Crystal & Space group & Functional & Remark & ΔE_mix vs. Fd-3m BaIn2O4 and Fd-3m BaGa2O4 [meV/atom] \\
\hline
Ba2In3GaO8 & R-3m, #166 & PBEsol+D3 & doubtful: it includes the strain energy of another functional's geometry & -0.222 \\
Ba2InGa3O8 & R-3m, #166 & PBEsol+D3 & doubtful: it includes the strain energy of another functional's geometry & -2.054 \\